Computed values

HSE06 predicts that ZrTe3 (P21/m) has a theoretical band gap with spin-orbit coupling of 0.00 eV. Measurements on ZrTe3 (P21/m) find a band gap of 0 eV (monoclinic, a metal, no gap).
r²SCAN predicts that Eu3TaO6 (R-3) has a theoretical band gap with spin-orbit coupling of 0.00 eV.
r²SCAN predicts that La2Au3Al4Ge (P-4m2) has a theoretical band gap with spin-orbit coupling of 0.00 eV.
HSE06 predicts that GaSnS3 (P2_1) has a theoretical band gap with spin-orbit coupling of 0.00 eV.